Simulation summary

HSE06 predicts that tetragonal PrAlGe (I41md, tetragonal) has a calculated band-gap energy of 0.0 eV.